Relaxed structures from a DFT study of Al on Si's site near the interface of Si3N4 on the polar faces of Al0.25Ga0.75N

They can include metastable forms and reference structures, such as a clean host or a free molecule. Learned potentials proposed many of the starting structures, and made any amorphous part.

A periodic cell (Al41Ga110H42N292Si99, charge +2, net moment 1 μB), relaxed in HSE06:
584
Lattice="11.0371 11.4701 0 -11.9201 11.4701 0 -0.3003 -0.2072 23.7841" pbc="T T T"
H -4.178 10.325 0.022
H 7.291 10.319 0.022
N 0.045 6.642 0.522
N -1.732 12.673 0.509
N 9.761 12.681 0.468
N -0.405 18.103 0.543
N -2.298 4.421 0.667
N -2.754 15.883 0.692
N 0.757 3.53 0.828
N 2.126 8.908 0.845
N -0.916 9.69 0.832
N -7.174 11.079 0.767
N 4.31 11.079 0.778
N -4.931 13.454 0.807
N 6.555 13.457 0.796
N -8.085 14.187 0.828
N 3.397 14.193 0.845
N -5.835 16.498 0.769
N 5.659 16.507 0.772
N 1.682 20.37 0.848
N -1.356 21.154 0.828
N -3.17 7.38 0.913
N -6.236 8.044 0.917
N 5.248 8.045 0.915
N 0.305 14.995 0.858
N -3.614 18.845 0.925
N 3.103 5.811 0.957
N -4.009 10.424 1.01
N 7.474 10.426 1.007
N -10.282 11.889 0.953
N 1.195 11.894 0.963
N 2.659 17.277 0.966
Ga 8.307 13.977 1.239
Ga -1.336 7.863 1.328
Al -2.232 10.966 1.339
Al 9.256 10.975 1.317
Ga -3.19 13.979 1.27
Ga -1.78 19.333 1.341
Al 0.411 1.685 1.351
Ga -0.521 4.878 1.386
Ga -3.635 5.581 1.444
Ga 1.792 7.056 1.37
Al 0.84 10.195 1.426
Ga -5.385 11.746 1.426
Ga 6.106 11.753 1.427
Ga -8.557 12.366 1.435
Ga 2.924 12.369 1.44
Al -0.034 13.153 1.379
Ga -6.235 14.663 1.403
Ga 5.255 14.669 1.402
Ga -0.974 16.348 1.409
Ga 1.348 18.522 1.38
Al 0.399 21.662 1.422
Ga 2.583 4.099 1.453
Al 4.764 6.273 1.455
Ga -4.492 8.632 1.543
Ga 6.991 8.636 1.547
Ga -7.579 9.332 1.496
Ga 3.905 9.33 1.497
Ga 2.14 15.569 1.47
Ga -4.092 17.05 1.451
Al 4.323 17.742 1.459
N -2.683 2.519 3.248
N -2.254 10.937 3.248
N 9.231 10.94 3.234
N 0.361 1.758 3.267
N -0.512 4.847 3.299
N -1.376 7.841 3.288
N 0.862 10.077 3.333
N -0.085 13.227 3.289
N -3.131 13.987 3.269
N -0.958 16.317 3.321
N -1.816 19.312 3.299
N 0.422 21.547 3.33
N 2.577 4.054 3.399
N -3.65 5.548 3.366
N 4.829 6.33 3.373
N 1.735 7.113 3.365
N -7.582 9.321 3.422
N 3.902 9.322 3.419
N -5.395 11.675 3.374
N 6.091 11.679 3.371
N -8.426 12.426 3.381
N 3.054 12.427 3.386
N -6.259 14.792 3.361
N 5.224 14.793 3.359
N 2.133 15.524 3.415
N -4.094 17.019 3.374
N 4.384 17.798 3.378
N 1.291 18.581 3.377
N -4.531 8.612 3.451
N 6.953 8.616 3.453
Ga -1.377 1.245 3.937
Ga -2.272 4.288 3.946
Al 3.044 5.828 3.911
Ga -0.933 9.643 3.928
Ga -10.233 11.917 3.912
Ga 1.248 11.917 3.917
Ga -1.825 12.712 3.949
Ga -4.927 13.482 3.933
Ga 6.562 13.486 3.927
Al 2.601 17.299 3.925
Ga -1.371 21.119 3.931
Ga 0.805 3.522 3.957
Ga -0.032 6.607 3.981
Ga -3.148 7.341 3.973
Al -6.264 8.076 4.013
Al 5.22 8.079 4.011
Al 2.143 8.852 3.989
Ga -4.031 10.431 3.971
Ga 7.459 10.437 3.968
Ga -7.137 11.142 4.034
Ga 4.351 11.144 4.028
Ga -8.018 14.225 3.986
Ga 3.467 14.227 3.989
Ga 0.362 14.993 3.972
Ga -2.72 15.76 3.961
Al -5.832 16.526 3.977
Al 5.65 16.526 3.975
Ga -0.474 18.079 3.998
Ga -3.588 18.814 3.98
Al 1.697 20.323 3.998
N 3.004 5.837 5.837
N -1.377 1.225 5.891
N 0.778 3.541 5.914
N -2.224 4.297 5.897
N -0.031 6.553 5.93
N -3.146 7.354 5.909
N -6.289 8.121 5.894
N 5.199 8.126 5.888
N -9.316 8.846 5.902
N 2.171 8.846 5.889
N -0.948 9.645 5.878
N -4.061 10.448 5.924
N 7.429 10.454 5.92
N -10.225 11.927 5.888
N 1.255 11.929 5.895
N -1.826 12.694 5.904
N -4.932 13.424 5.907
N 6.551 13.428 5.9
N -8.024 14.217 5.929
N 3.458 14.219 5.932
N 0.334 15.01 5.932
N -2.668 15.765 5.913
N -5.81 16.51 5.863
N 5.666 16.509 5.861
N 2.557 17.307 5.855
N -3.581 18.828 5.917
N -1.381 21.118 5.883
N -7.113 11.124 5.988
N 4.377 11.128 5.978
N -0.471 18.023 5.95
Ga 0.389 1.735 6.549
Ga -2.712 2.496 6.507
Ga 2.57 4.05 6.512
Al -0.493 4.798 6.514
Ga -3.604 5.551 6.492
Ga 4.774 6.32 6.507
Al 1.724 7.084 6.469
Ga -1.367 7.861 6.518
Ga -4.506 8.634 6.498
Ga 6.98 8.644 6.499
Al -7.586 9.357 6.519
Al 3.904 9.363 6.508
Ga -10.645 10.144 6.545
Ga 0.833 10.134 6.521
Ga -2.273 10.909 6.532
Ga 9.216 10.915 6.538
Al -5.377 11.679 6.528
Al 6.114 11.682 6.526
Ga 3.023 12.43 6.548
Ga -0.058 13.203 6.547
Ga -3.162 13.966 6.515
Ga -6.253 14.727 6.529
Ga 5.232 14.725 6.532
Ga 2.132 15.516 6.52
Al -0.937 16.269 6.526
Ga -4.046 17.028 6.497
Ga 4.332 17.783 6.515
Al 1.282 18.558 6.494
Ga -1.804 19.342 6.532
Ga -8.47 12.432 6.556
N -0.484 4.785 8.412
N -3.654 5.543 8.43
N 1.727 7.078 8.355
N -4.54 8.611 8.445
N 6.952 8.625 8.445
N -7.558 9.316 8.412
N 3.935 9.329 8.397
N -5.389 11.679 8.436
N 6.104 11.684 8.433
N -0.927 16.25 8.43
N -4.088 17.02 8.436
N 1.287 18.553 8.389
N 0.423 1.696 8.524
N -2.715 2.498 8.451
N 2.614 4.004 8.476
N -6.657 6.3 8.481
N 4.828 6.316 8.467
N -1.379 7.893 8.46
N -10.627 10.185 8.524
N 0.844 10.169 8.49
N -2.279 10.909 8.492
N 9.22 10.909 8.492
N -8.499 12.468 8.525
N 2.993 12.461 8.511
N -0.032 13.16 8.54
N -3.166 13.963 8.469
N -6.287 14.75 8.491
N 5.191 14.745 8.496
N 2.169 15.462 8.492
N -1.807 19.374 8.476
Ga -2.275 4.307 9.018
Ga -0.033 6.596 9.012
Ga -3.17 7.346 9.007
Al -6.263 8.074 9.026
Al 5.23 8.089 9.018
Ga -7.177 11.121 9.04
Ga -2.724 15.777 9.027
Al -5.815 16.504 9.039
Ga -0.479 18.068 9.027
Ga -3.602 18.832 9.008
Ga -1.384 1.231 9.098
Ga 0.846 3.512 9.12
Al -5.371 5.023 9.05
Ga 3.023 5.811 9.077
Ga -9.324 8.847 9.11
Ga 2.167 8.835 9.057
Ga -0.926 9.672 9.145
Ga -4.068 10.389 9.064
Ga 7.435 10.407 9.078
Ga 4.325 11.127 9.055
Al 1.291 11.898 9.101
Ga -1.846 12.693 9.088
Ga -4.949 13.461 9.092
Ga 6.549 13.464 9.085
Al -8.023 14.227 9.088
Al 3.462 14.213 9.102
Ga 0.403 14.981 9.109
Ga 2.579 17.271 9.096
Al -10.204 11.919 9.161
Ga -1.356 21.157 9.185
N -2.275 4.315 10.943
N -0.011 6.644 10.939
N -3.145 7.368 10.918
N -6.282 8.063 10.918
N 5.219 8.092 10.91
N -5.795 16.475 10.93
N -3.571 18.854 10.918
N -1.396 1.29 11.04
N -5.352 4.989 10.951
N 2.968 5.839 11.026
N 2.199 8.778 11.007
N -4.07 10.387 11.034
N 7.442 10.413 11.044
N -7.232 11.033 10.986
N 4.28 11.048 11.005
N 1.247 11.889 11.013
N -8.016 14.229 10.998
N 3.463 14.21 11.012
N -2.723 15.771 10.956
N -0.46 18.087 10.955
N 0.824 3.496 11.12
N -9.303 8.786 11.081
N -10.222 11.918 11.11
N -1.842 12.749 11.094
N -4.884 13.435 11.071
N 6.611 13.449 11.063
N 2.51 17.273 11.053
N -0.942 9.736 11.156
N 0.367 14.917 11.162
N -1.351 21.211 11.208
Al -0.057 13.118 11.446
Ga -0.502 4.868 11.514
Ga 4.783 6.282 11.543
Ga -0.955 16.32 11.525
Al 0.355 1.714 11.647
Al -2.671 2.579 11.562
Ga -3.613 5.607 11.579
Ga -6.707 6.246 11.558
Ga -1.389 7.884 11.582
Ga -4.513 8.566 11.562
Ga 6.99 8.601 11.555
Al -7.559 9.246 11.609
Al 3.922 9.267 11.577
Ga -5.471 11.617 11.576
Ga 6.041 11.638 11.595
Ga -8.429 12.436 11.629
Al -3.147 14.048 11.579
Ga -6.249 14.714 11.627
Ga 5.237 14.683 11.615
Ga -4.066 17.096 11.553
Ga -1.818 19.36 11.605
Al 1.68 7.074 11.667
Ga 0.941 10.058 11.741
Ga -2.372 10.984 11.688
Ga 9.15 11.022 11.739
Ga 3.027 12.403 11.694
Al 1.225 18.522 11.68
Ga 2.601 4.064 11.769
Ga 2.16 15.488 11.791
Ga -10.533 10.099 11.87
H 0.244 1.516 13.225
H 3.035 12.501 13.277
H -8.031 12.686 13.337
N -2.465 2.952 13.363
N -0.658 5.231 13.442
N 4.996 6.155 13.443
N -4.533 8.231 13.447
N -5.945 11.386 13.379
N 5.723 11.536 13.447
H 0.067 12.404 13.395
N -3 14.433 13.394
N -3.39 5.758 13.498
N -6.528 6.048 13.467
N 1.391 7.227 13.546
N -1.504 7.837 13.481
N 6.977 8.307 13.453
N 4.023 8.768 13.547
N -1.103 16.629 13.469
N -3.85 17.254 13.457
N -1.926 19.255 13.501
N 2.95 4.307 13.639
N -7.435 8.642 13.56
N 1.453 9.901 13.638
N 0.946 18.601 13.553
N -6.396 14.65 13.665
N 2.426 15.633 13.697
N -9.902 9.815 13.816
N -3.034 11.526 13.808
N 8.656 11.469 13.779
N 5.133 14.594 13.77
Si -2.29 4.572 13.92
H 0.011 4.571 13.867
H -7.211 9.578 13.937
H 4.267 9.703 13.909
H -5.433 14.837 13.946
H -0.456 15.95 13.869
Si -2.782 16.065 13.912
Si -3.093 7.407 14
Si -6.016 7.559 14.046
Si 5.459 7.67 14.021
H 6.08 14.945 13.961
Si -3.535 18.883 13.999
Si -0.211 6.877 14.095
Si -0.652 18.29 14.128
Si 4.03 16.069 14.216
Si -7.366 16.156 14.18
H 0.479 2.662 14.301
Si 2.296 8.516 14.276
H -2.314 11.027 14.344
H 9.391 10.971 14.334
Si -6.564 12.758 14.327
Si 1.935 19.792 14.316
H -0.148 13.914 14.381
Si -4.665 11.189 14.463
Al 0.551 11.166 14.458
Si 7.048 11.189 14.482
Si 5.356 12.867 14.504
Si -3.326 13.237 14.533
Si 8.508 13.198 14.536
N 0.58 3.416 14.99
Si 2.194 3.929 15.105
Si -10.573 10.59 15.114
N -4.885 12.866 15.054
N 0.025 14.577 15.127
N 6.962 12.869 15.165
Si 1.658 15.208 15.165
N -10.4 12.266 15.371
N -1.24 22.108 15.539
N -2.239 4.323 15.586
N -0.874 10.933 15.631
N -2.737 15.9 15.579
N 5.648 7.718 15.735
N -3.009 7.901 15.703
N 2.867 14.046 15.723
N -8.55 14.202 15.681
N -3.465 19.28 15.719
N -1.321 1.851 15.767
N -0.375 6.824 15.847
N -5.797 7.617 15.76
N -4.944 10.175 15.779
N 6.716 10.191 15.808
N -7.353 11.875 15.76
N 4.49 11.986 15.836
N 1.737 11.315 15.914
N -2.264 13.413 15.92
N 4.155 16.243 15.936
N -7.217 16.308 15.922
N -0.835 18.239 15.879
Si -0.821 3.476 16.017
N 2.727 8.281 16.022
N 2.343 19.462 16.009
Si -0.077 0.795 16.146
Si -1.435 14.935 16.068
H -2.403 5.116 16.19
N 1.966 5.301 16.222
Si -8.924 12.648 16.152
N 1.412 16.598 16.244
H -2.872 16.71 16.164
Si -4.466 8.59 16.281
Si 7.048 8.576 16.296
Si 2.921 12.504 16.338
Si -1.338 12.249 16.532
Si -1.649 7.626 16.722
Si -7.126 7.892 16.744
Si 4.331 7.996 16.72
N -10.189 10.008 16.749
Si -6.267 10.849 16.773
Si 5.448 10.88 16.817
Si -7.391 14.813 16.81
Si -2.115 19.047 16.759
N 1.434 10.437 16.903
H -5.566 13.474 16.872
Si 4.033 14.79 16.86
Si 3.455 5.407 17.036
Si 0.508 5.785 16.985
H 5.978 13.601 16.976
Si 2.911 16.839 17.04
Si -0.003 17.178 17.023
Si -0.273 10.325 17.139
Si -0.802 21.655 17.155
N -7.254 9.533 17.382
N 4.317 9.646 17.401
N -0.387 4.247 17.457
Si -8.984 9.126 17.454
Si 2.599 9.311 17.507
N -6.261 13.803 17.547
N -0.927 15.641 17.501
N 5.228 13.863 17.619
H -4.656 6.069 17.679
N -1.058 8.993 17.728
H -5.114 17.535 17.7
N -9.372 12.859 17.783
N -1.615 20.375 17.8
N -0.137 0.299 17.865
N -2.064 6.488 17.923
N 4.025 6.75 17.911
N 2.23 12.807 17.869
N 3.559 18.134 17.939
N 3.5 4.021 18.035
N -4.4 8.768 17.999
N 7.089 8.783 18.012
N -5.102 11.583 18.02
N -0.696 11.843 18.012
N -2.521 17.9 17.953
N 6.487 11.631 18.08
N 2.992 15.46 18.055
H -9.922 12.126 18.203
N 0.609 6.78 18.421
H 1.833 12.035 18.379
H 8.373 13.611 18.429
N 0.157 18.182 18.444
Si -3.53 6.018 18.628
Si -4.153 10.352 18.735
Si -3.995 17.474 18.657
Si 7.415 10.363 18.764
Si -9.246 14.225 18.787
Si -1.399 3.904 18.893
Si 2.217 14.212 18.858
N -1.8 2.219 18.959
Si -6.047 12.763 18.991
Si 5.507 12.768 19.041
Si -1.899 15.351 18.958
H -3.347 13.665 19.12
N -2.335 13.669 19.099
N -3.109 4.451 19.174
Si -0.897 6.529 19.211
N -9.391 8.827 19.19
N 2.098 8.906 19.16
N -3.581 15.914 19.22
Si -1.359 17.979 19.243
Si -1.094 0.692 19.283
N -2.537 10.647 19.389
N 9.007 10.671 19.379
Si -1.35 9.316 19.455
Si -1.65 12.15 19.494
Si -1.794 20.764 19.505
Si 4.265 6.306 19.649
Si -4.99 8.115 19.565
Si 6.501 8.136 19.571
Si 3.814 17.734 19.663
N 1.317 3.053 19.83
Si 1.604 7.292 19.762
N -6.949 11.405 19.8
N 4.548 11.442 19.813
N 0.818 14.484 19.847
Si 1.152 18.718 19.798
N -0.536 4.999 19.918
N -8.087 13.763 19.946
N 3.349 13.805 20.047
N -6.512 16.395 20.013
N -1.005 16.446 19.952
N 4.978 16.381 20.015
N 2.566 5.893 20.104
N -3.971 6.867 20.088
N -1.579 7.8 20.131
N -6.599 7.91 20.1
N 4.886 7.947 20.101
N 2.109 17.31 20.136
N -4.428 18.34 20.107
N -4.866 9.744 20.172
N 6.648 9.761 20.18
N -5.521 13.975 20.202
N 5.97 13.977 20.238
N -2.025 19.243 20.18
Si -4.363 4.088 20.282
Si -4.84 15.561 20.307
N -0.018 9.909 20.419
Si -9.759 10.064 20.427
Si 1.724 10.087 20.446
N -9.782 11.795 20.353
N 1.702 11.807 20.387
Si 1.133 4.679 20.464
Si 0.663 16.124 20.491
N -0.46 21.357 20.463
Si -8.15 12.208 20.645
Si -7.033 14.849 20.602
Si 4.469 14.855 20.639
Si -6.705 9.739 20.651
Si 4.797 9.761 20.657
Si 3.343 12.227 20.682
Si 1.136 1.611 20.905
N -0.481 0.95 20.996
H -0.393 10.659 21.01
Si 0.684 13.071 20.957
H -0.819 22.173 20.971
N -0.929 12.371 21.113
Si -2.776 7.392 21.301
H 0.137 8.23 21.321
Si -3.231 18.848 21.331
N 0.699 7.383 21.373
N 0.249 18.821 21.405
H -0.283 19.689 21.36
N -8.34 9.889 21.515
N 3.151 9.907 21.515
Si -4.225 10.092 21.768
Si 7.273 10.1 21.78
N -4.121 4.352 22.022
N -3.552 11.76 22.019
N 7.939 11.755 22.019
N -4.586 15.805 22.042
N 0.783 4.845 22.174
N -1.92 6.05 22.192
N 8.202 8.746 22.184
N -3.27 8.753 22.162
N 0.319 16.297 22.2
N -2.385 17.501 22.224
N -5.953 10.149 22.252
N 5.537 10.161 22.255
H -4.371 12.313 22.292
H 7.136 12.3 22.349
N -7.851 12.416 22.321
N -7.419 15.118 22.257
N 4.089 15.127 22.291
Si -1.661 1.267 22.379
N 1.673 2.307 22.391
N -1.362 3.049 22.373
H 5.445 6.141 22.395
H -6.007 6.152 22.395
N 3.636 12.421 22.353
N 1.233 13.781 22.423
N -1.821 14.503 22.409
Si -0.158 6.254 22.486
Si -2.126 12.728 22.464
Si -0.619 17.709 22.509
Si -2.511 4.423 22.679
Si -2.974 15.88 22.705
Si -7.429 10.833 22.804
Si 4.063 10.838 22.82
Si -6.171 16.224 22.802
Si 5.338 16.238 22.806
Si 0.375 3.362 22.89
Si -8.498 13.884 22.894
Si 2.994 13.9 22.912
Si -0.079 14.823 22.924
H 1.894 8.689 23.61
H -1.27 9.47 23.594
H 1.451 20.148 23.612
H -1.703 20.926 23.59
H -3.526 7.329 23.688
H -6.508 7.884 23.682
H 4.978 7.885 23.68
H -3.967 18.797 23.7
